Compound; System; Functional; Remark; Result
a-SiO2 with a free-OH surface coverage of 1.4 groups/nm²; etch step (*O)3Si(OH) + HF(g) + NH3(g) → (*O)2SiF(OH) + *OH + NH3(g) (HF breaking the Si-O back bond, with NH3 as the proton's relay), scission of the 1.66 Å bond at the Si with starting Si-O bonds of 1.62, 1.64, 1.64 and 1.66 Å, in-plane cell area 1.45 nm²; r2SCAN+rVV10; "one patch of a glass that a learned potential made; one site of one small amorphous model; the saddle may be that of another motion; the surface is metastable, as it has a lower form"; "ΔE_ZPE, adsorbed reactant to TS -0.10 eV; change in zero-point energy from the separated reactants to the transition state 0.15 eV"
otherwise unpassivated InN(11-20) surface; "reaction H2O(g) + H* → OH* + H2(g) (exchange with a surface group; the molecule's H atom bonds to the surface group's H atom, and the rest of the molecule stays on the surface) at a surface In atom, 1.40 nm² supercell"; r2SCAN+rVV10; the saddle covers only part of the step; "change in activation energy on including ZPE, with the adsorbed state as the initial state -0.11 eV; ZPE correction to the apparent activation barrier, measured from the separated reactants -0.01 eV"
non-crystalline Si3N4 with surface concentrations [NH2] = 4.3 nm⁻² and [NH] = 4.3 nm⁻²; "etch step (*N)SiF3 + HF(g) → *NH + SiF4(g) (HF breaking the last Si-N back bond, with a neighbouring group of the surface as the proton's relay; once the site has reacted with 2 HF; the site also has a dative bond to *NH2), Si site, nearest neighbors before the step: F 1.61 Å, F 1.61 Å, F 1.63 Å, N 1.73 Å, N 2.15 Å, bond broken: 1.73 Å, cell area: 1.16 nm²"; r2SCAN+rVV10; "one patch of a glass that a learned potential made; one site of one small amorphous model; the saddle covers only part of the step; the surface is metastable, as it has a lower form"; "ΔE_ZPE, adsorbed reactant to TS -0.06 eV; change in zero-point energy from the separated reactants to the transition state 0.01 eV"
amorphous Al2O3 with 7.2 F per nm²; ligand transfer F* + GeCl4 → Cl* + GeFCl3, which hands Cl to a top Al atom (originally bonded to 2 O and 2 F), 1.11 nm² cell; r2SCAN+rVV10; "one patch of a glass that a learned potential made; the surface is metastable, as it has a lower form"; "ZPE(TS) − ZPE(adsorbed state) 0.00 eV; zero-point vibrational energy correction to the TS energy, with separated reactants as the zero of energy 0.01 eV; zero-point energy correction to the pre-reaction adsorption energy 0.02 eV; ΔZPE of reaction (separated reactants → separated products) 0.00 eV"
otherwise Cl-covered Si(001)-2×1; reaction Si2Cl6(g) → Si2Cl5* + Cl* (dissociative adsorption) at the two atoms of one dimer (bare Si and bare Si), 2.36 nm² cell; r2SCAN+rVV10; -; "change in zero-point energy from the adsorbed initial state to the transition state -0.01 eV; ZPE(TS) − ZPE(separated reactants) 0.00 eV; ZPE correction to E_ads (before reaction) 0.01 eV; ΔZPE_rxn (separated reactants → product) 0.04 eV"
(110)-oriented germanium in which every top surface atom carries one H atom; etch step (*Ge)(*GeH)2Ge(CH3) + H2O(g) → (*Ge)(*GeH)Ge(CH3)(OH) + *GeH2 (H2O breaking the Ge-Ge chain bond), cell area 1.36 nm²; r2SCAN+rVV10; the saddle covers only part of the step; "ΔE_ZPE, adsorbed reactant to TS -0.06 eV; change in zero-point energy from the separated reactants to the transition state -0.03 eV"
2×1-reconstructed Si(001) with all other surface sites terminated by H; "reaction Ge2H5* + H* → GeH2* + GeH4(g) (elimination from an adsorbed fragment; the group's GeH3 leaves with the other site's H, and its Ge atom bonds to that site) at the two atoms of one dimer (Ge-Ge2H5 and Ge-H), cell area 2.36 nm²"; r2SCAN+rVV10; -; ΔZPE of the activation barrier -0.09 eV